r2SCAN+rVV10 predicts that the (001) surface of Cd4Sb3As [P21] has a surface energy of 0.49 J/m².
a calculation of effective masses (r2SCAN on HSE06's structure, without spin-orbit coupling) predicts that rutile germanium dioxide [P42/mnm, tetragonal] has a holes' distance to the next band at their edge of 0.82 eV.